DFT results

[GGA-PBEsol] MoRhNi in P63/mmc, on the lattice of TaRhNi: density of electronic states g(E) within roughly 0.2 eV on either side of the Fermi level = 1.577 states/eV per atom, electron spin polarization in an energy window around EF = 15.68 %, maximum local spin moment = 0.347 μB